First-principles data

Q: What does HSE06 give for CuMo3S8V in Pnma?
A: The theoretical min. direct gap is 1.35 eV.

Q: What does r2SCAN+D4 give for Nb2S5 in P321?
A: The E_exf is 11.5 meV Å⁻² and the exfoliation energy without dispersion correction is 5.1 meV Å⁻².

Task: estimate the r2SCAN+rVV10 result for As2Ga2HgSe2Zn in Pm.
Answer: total magnetic moment per atom 0.00 μB/atom

Q: What does r2SCAN give for Zn7Ge(SH)12Cl2F2 in P1?
A: The E_form is -0.68 eV/atom.

Task: estimate the r2SCAN+rVV10 result for BrLa4O2Os2SbSi2 in P4/nmm.
Answer: shear modulus G 40 GPa and Young modulus 102 GPa

Q: What does r2SCAN+rVV10 give for HgPbS2 in Fd-3m?
A: The volumetric mass density is 8.42 g/cm³ and the cohesive energy is 2.87 eV/atom.

Task: estimate the r2SCAN+rVV10 result for a Bi2Tl(10-12) slab in P6/mmm.
Answer: surface energy per unit area 0.47 J m⁻²

Q: What does r2SCAN give for a BeO4Rh2(111) slab in Pnma (remark: may be polar)?
A: The surface energy per unit area is 2.00 J m⁻².

Task: estimate the RPBE result for the (110) surface of Co2MnSn in Fm-3m.
Answer: energy of nitrogen adsorption with the revised Perdew–Burke–Ernzerhof (RPBE) functional -0.81 eV, energy of oxygen adsorption with the revised Perdew–Burke–Ernzerhof (RPBE) functional -0.44 eV and DFT-RPBE ΔΔE_ads(N − O) -0.37 eV

Task: estimate the HSE06 result for GaSbTe2 in Pnma.
Answer: theoretical VBM–CBM gap 0.84 eV

Q: What does derived from HSE06, and from the study of self-trapping (r2SCAN, with the carrier's self-interaction removed), with any spin-orbit correction give for As3InO9 in P21/c?
A: The theoretical bandgap with any SOC correction, minus the depth of the hole polaron level is 2.26 eV.

Task: estimate the r2SCAN result for CsCuSe3Zr in Cmcm (elements: metals).
Answer: lowest E_f (antisite pair) 1.98 eV

Q: What does r2SCAN give for BeCHf in P63/mmc?
A: The mean atomic volume is 10.0 Å³ per atom.

Q: What does r2SCAN give for a Fe3Ga2(001) slab in C2/m?
A: The workfunction is 4.62 eV.

Q: What does r2SCAN give for As7Li2Te12 in Cm?
A: The shear modulus G is 10 GPa and the Young modulus is 27 GPa.

Q: What does r2SCAN+rVV10 give for As2CdMgSe2Sr3 in P2/m?
A: The total magnetic moment per atom is 0.00 μB/atom.